r²SCAN+rVV10 on r²SCAN geometries run on CdSe [P63mc], cleavage on the (10-10) plane, wurtzite structure, cut between atomic planes 2.50 Å apart, with Cd and Se outermost on both sides (remark: not checked against measurements) finished: relaxed work of separation (both faces together, in the 1×1 cell) = 0.850 J/m², rigid work of separation (both faces together, unrelaxed) = 1.382 J/m², peak traction (in rigid separation, estimated at r2SCAN's peak opening) = 8.90 GPa
RPBE on rescaled r²SCAN geometries run on Al3Ta [I4/mmm, #139], mode I cleavage on (101), D0₂₂, cleaved between planes 0.87 Å apart, Al-terminated on both sides (remark: not checked against measurements; may be of another magnetic state) finished: relaxed work of separation (both faces together, in the 1×1 cell) = 3.94 J/m², rigid work of separation (both faces together, unrelaxed) = 4.01 J/m², peak traction (in rigid separation, estimated at r2SCAN's peak opening) = 24.1 GPa
r²SCAN+rVV10 on r²SCAN geometries run on HfSi2 [Cmcm, #63], mode I cleavage on (100), C49, lattice axes ordered c < a < b, cleavage plane through a shared atomic layer, 1 Hf and 1 Si per cell exposed on one side versus 1 Hf and 3 Si on the other (remark: not checked against measurements; r2SCAN probably overstates the clean faces' magnetism) finished: relaxed work of separation (both faces together, in the 1×1 cell) = 4.34 J/m²
RPBE on rescaled r²SCAN geometries run on HfB2 [P6/mmm, #191], mode I cleavage on (10-10), AlB2-type, cut containing steps, periodic in a 4.69 × 4.69 Å cell (angle 96°) (remark: not checked against measurements) finished: relaxed work of separation (both faces together, for the lowest structure found in r2SCAN) = 6.75 J/m²
DFT (r2SCAN) run on SiO2 [P3121, #152], mode I cleavage on (01-11), low-quartz structure, two oxygen-terminated surfaces formed by separating planes initially 0.94 Å apart (remark: not checked against measurements; the slab may have begun to change phase, so it may depend on the thickness; the clean faces are a reconstruction, which may need heat to form; may depend on the slab's thickness; the indices depend on the axes' setting, which may be turned 180° about c from the usual one) finished: relaxed work of separation (both faces together, in the 1×1 cell) = 2.38 J/m²
RPBE on rescaled r²SCAN geometries run on Hf [P63/mmc, #194], mode I cleavage on (11-20), cleaved between atomic layers spaced 1.60 Å apart (remark: not checked against measurements; may be of another magnetic state) finished: relaxed work of separation (both faces together, in the 1×1 cell) = 3.45 J/m², rigid work of separation (both faces together, unrelaxed) = 3.72 J/m², peak traction (in rigid separation, estimated at r2SCAN's peak opening) = 17.5 GPa
DFT (r2SCAN) run on Bi [R-3m, #166], mode I cleavage on (10-11), A7-type, interlayer spacing of 2.01 Å at the cleavage plane (remark: not checked against measurements; may depend on the slab's thickness) finished: relaxed work of separation (both faces together, in the 1×1 cell) = 0.910 J/m²
r²SCAN+rVV10 on r²SCAN geometries run on SiC [F-43m, #216], mode I cleavage on (100), split across an interplanar gap of 1.09 Å, exposing silicon on one face and carbon on the opposite face (remark: not checked against measurements; may depend on the slab's thickness) finished: relaxed work of separation (both faces together, in the 1×1 cell) = 10.36 J/m², rigid work of separation (both faces together, unrelaxed) = 11.12 J/m²
PBEsol on rescaled r²SCAN geometries run on ZrSi2 [Cmcm, #63], mode I cleavage on (010), C49 structure, axes c < a < b, with a stepped cut in a cell of 3.67 × 7.37 Å (remark: not checked against measurements) finished: relaxed work of separation (both faces together, for the lowest structure found in r2SCAN) = 3.56 J/m²
PBEsol on rescaled r²SCAN geometries run on Al3Nb [I4/mmm, #139], mode I cleavage on (101), D0_22, non-planar stepped separation, surface cell a = 5.07 Å, b = 7.42 Å, γ = 73° (remark: not checked against measurements; may be of another magnetic state) finished: relaxed work of separation (both faces together, for the lowest structure found in r2SCAN) = 4.27 J/m²
r²SCAN+rVV10 on r²SCAN geometries run on BN [F-43m], cleavage on the (111) plane, with a stepped cut in a cell of 5.11 × 5.11 Å at 60° (remark: not checked against measurements; may depend on the slab's thickness; the slab has begun to turn into another phase) finished: relaxed work of separation (both faces together, for the lowest structure found in r2SCAN) = 9.17 J/m²
PBEsol on rescaled r²SCAN geometries run on AlP [F-43m, #216], mode I cleavage on (111), split across an interplanar gap of 2.37 Å, exposing aluminum on one face and phosphorus on the opposite face (remark: not checked against measurements; may depend on the slab's thickness) finished: relaxed work of separation (both faces together, in the 1×1 cell) = 3.56 J/m², rigid work of separation (both faces together, unrelaxed) = 3.64 J/m²
r²SCAN+rVV10 on r²SCAN geometries run on Ru [P63/mmc, #194], (0001) cleavage through a layer of substitutional Pb on Ru sites, 3.95 Pb atoms/nm² (1 per 4 primitive surface cells), charge-neutral supercell, cleaved between atomic layers 2.13 Å apart (remark: not checked against measurements; r2SCAN probably overstates the clean faces' magnetism) finished: relaxed work of separation (both faces together) = 4.27 J/m²
r²SCAN+rVV10 on r²SCAN geometries run on WSi2 [I4/mmm, #139], mode I cleavage on (111), C11b-type structure, split across a 0.37 Å interlayer gap, exposing silicon on each face (remark: not checked against measurements) finished: relaxed work of separation (both faces together, in the 1×1 cell) = 5.69 J/m², rigid work of separation (both faces together, unrelaxed) = 6.29 J/m², peak traction (in rigid separation, estimated at r2SCAN's peak opening) = 42.5 GPa
PBEsol on rescaled r²SCAN geometries run on CdS [F-43m, #216], mode I cleavage on (111), stepped cut, 8.31 Å × 8.31 Å cell with a cell angle of 60° (remark: not checked against measurements; may depend on the slab's thickness) finished: relaxed work of separation (both faces together, for the lowest structure found in r2SCAN) = 1.145 J/m²
PBEsol on rescaled r²SCAN geometries run on Ir [Fm-3m, #225], (100) cleavage through a layer of interstitial H, 27.08 H atoms/nm² (2 per primitive in-plane cell), charge-neutral supercell, cleaved between atomic layers 1.92 Å apart (remark: not checked against measurements; the guests by themselves already part the crystal) finished: relaxed work of separation (both faces together) = 0.090 J/m²
optB88-vdW on rescaled r²SCAN+rVV10 geometries run on C [P63/mmc, #194], mode I cleavage on (11-20), graphitic phase, cleaved between atomic planes spaced 1.23 Å apart (remark: not checked against measurements; may depend on the slab's thickness; the clean faces are a reconstruction, which may need heat to form) finished: relaxed work of separation (both faces together, in the 1×1 cell) = 6.67 J/m²
r²SCAN+rVV10 on r²SCAN geometries run on Rh [Fm-3m], cleavage through a sheet of In on Rh sites in the (111) plane, 4.0 In per nm² or 1 per 4 primitive cells of the plane, neutral cell, cut between atomic planes 2.19 Å apart (remark: not checked against measurements; r2SCAN probably overstates the clean faces' magnetism) finished: relaxed work of separation (both faces together) = 4.55 J/m²
r²SCAN+rVV10 on r²SCAN geometries run on TiO2 [I41/amd, #141], mode I cleavage on (101), anatase polymorph, O/O terminations, fracture plane between atomic planes 1.18 Å apart (remark: not checked against measurements; may depend on the slab's thickness) finished: relaxed work of separation (both faces together, in the 1×1 cell) = 1.749 J/m²
DFT (r2SCAN) run on PbS [Fm-3m, #225], mode I cleavage on (111), stepped cut, 8.45 Å × 8.45 Å cell with a cell angle of 60° (remark: not checked against measurements; may depend on the slab's thickness) finished: relaxed work of separation (both faces together, for the lowest structure found in r2SCAN) = 0.758 J/m²
r²SCAN+rVV10 on r²SCAN geometries run on CaF2 [Fm-3m, #225], mode I cleavage on (100), fluorite-type structure, stepped cut in a 3.84 × 7.69 Å cell (remark: not checked against measurements; may depend on the slab's thickness) finished: relaxed work of separation (both faces together, for the lowest structure found in r2SCAN) = 2.20 J/m²
r²SCAN on rescaled PBEsol geometries run on Co [P63/mmc, #194], (0001) cleavage through a layer of substitutional Bi on Co sites, 4.78 Bi atoms/nm² (1 per 4 primitive surface cells), charge-neutral supercell, cleaved between atomic layers 1.98 Å apart (remark: not checked against measurements) finished: relaxed work of separation (both faces together) = 1.172 J/m²
HSE06 on r²SCAN geometries run on GaN [F-43m], cleavage on the (110) plane, cut between atomic planes 1.59 Å apart, with Ga and N outermost on both sides (remark: not checked against measurements) finished: relaxed work of separation (both faces together, in the 1×1 cell) = 3.86 J/m²